DFT results

According to PBEsol ΔSCF on r²SCAN geometries, a nitrogen–zirconium defect pair (N_{i}–Zr_{Hf}) in monoclinic HfO2 (charge -1, on the O site with 3 Hf at 2.04 to 2.14 Å, atom: O with 1 N at 1.51 Å, 2 Hf at 2.10 to 2.30 Å and 1 Zr at 2.19 Å, 1.5 Å from the defect) (remark: such values missed their lab check) has a core-level O 1s binding-energy shift (relative to the same site in the perfect crystal) of 1.40 eV and a core-level O 1s binding-energy shift (relative to the mean over O's sites in the perfect crystal) of 1.16 eV.
According to rev-vdW-DF2, the band of the torsion of OH bonded to Si (one mode per cell) at the reacting site after the step O-H* + SiPh(OMe)3 → O-SiPh(OMe)2* + MeOH on (101) surface of α-cristobalite SiO2 with 4.9 Q³ silanols/nm² (1.6 nm² cell) (remark: such values missed their lab check in r2SCAN+rVV10; the product may have lower forms) has a harmonic wavenumber of 824 cm-1.